First-principles data

Task: estimate the BEEF-vdW result for Nb2Zr2CN (P3m1, No. 156).
Answer: density of states within about 0.2 eV of the Fermi level 0.692 states/eV per atom

Task: estimate the DFT-PBEsol result for KNa3C4N4 (Pm).
Answer: highest zone-centre vibration of the computed cell 2114 cm⁻¹ and energy of mixing from KCN and NaCN in the Pnma structure 3.388 meV/atom

Task: estimate the vdW-DF2 result for CdZn5Te6 (R3m).
Answer: formation energy -0.5 eV per atom

Task: estimate the DFT (r2SCAN) result for rhombohedral FeLaO3 (-3% uniaxial strain along [0001], other dimensions held) (remark: doubtful).
Answer: energy relative to the unstrained cell 9.480 meV/atom

Task: estimate the DFT (r2SCAN) result for IrNbSi (F-43m, No. 216).
Answer: formation energy -0.9 eV per atom

Q: What does DD-r²SCANH give for Al2GaYN4 (Pmm2, No. 25)?
A: The calculated band gap is 3.6 eV.

Q: What does DFT (LDA) give for Ba4PI4Br (C2/m)?
A: The hole mass (harmonic mean over directions) is 0.883 m_e.

Task: estimate the DFT (r2SCAN) result for Nb2In (I4/mmm).
Answer: lowest optical phonon at the zone centre (negative if imaginary) 154.0 cm⁻¹

Q: What does TM give for Ir2RuW (Amm2, No. 38) (remark: doubtful: it includes the strain energy of another functional's geometry)?
A: The formation energy is -0.3 eV per atom.

Q: What does DFT-PBEsol give for Rb2MnF4 (I4/mmm)?
A: The highest zone-centre vibration of the computed cell is 443.6 cm⁻¹.

Q: What does DFT (r2SCAN) give for Zr2IrCo3 (R-3m)?
A: The formation energy is -0.4 eV per atom.

Q: What does DFT (r2SCAN) give for Zn3MgSTe3 (R3m, No. 160) (on the lattice of CdZn3STe3)?
A: The calculated band gap is 1.6 eV.

Task: estimate the PET-OMat-S (machine-learned potential) result for Nb2WRuC4 (P3m1) (remark: without LO-TO splitting).
Answer: highest zone-center phonon 712 cm⁻¹

Q: What does DFT (r2SCAN) give for CoIrCaSi2 (I-4m2, No. 119)?
A: The phonon-limited resistivity at 300 K is 12 μΩ cm.

Q: What does hybrid DFT (HSE06) give for Re2TiV9 (Cmmm, No. 65)?
A: The volume is 13 Å³ per atom.

Q: What does DFT-PBEsol give for sphalerite-type CdTe (+1.5% uniaxial strain along [110])?
A: The lowest optical phonon at the zone centre (negative if imaginary) is 139.0 cm⁻¹.